| Formula | Space group | Functional | Density of states within about 0.2 eV of the Fermi level [states/eV per atom] |
|---|---|---|---|
| Ti2Ru3RhAl2 | I-4m2, #119 | r²SCAN+SOC | 0.462 |